compound, space group, method, remark, result
calcium fluorotitanate, Fm-3m, DFT (PBEsol), doubtful, electron effective mass 4.35 m₀
Ta2Sn3Se10, P-3m1, HSE06+D3(BJ), -, theoretical Eg 0.00 eV